Calculated properties

compound; symmetry; system; functional; result
Mg2Cd3ZnO6; P2/m; -1% uniaxial strain along [010]; r²SCAN; theoretical min. direct gap 1.335 eV
AlBN2; P3m1; -0.75% biaxial strain in the (0001) plane; GGA-PBEsol; "a 2.830 Å; c-axis length 4.678 Å; D_calc 3.369 g/cm³; ⟨dNN⟩ 1.637 Å; shortest B–neighbor distance in the first coordination shell 1.519 Å; first-shell B bond distance (max.) 1.519 Å"